crystal	space group	method	ΔEf [eV per atom]
C4H12F2CuN20	P4nc	HSE06+D3(BJ)	-0.13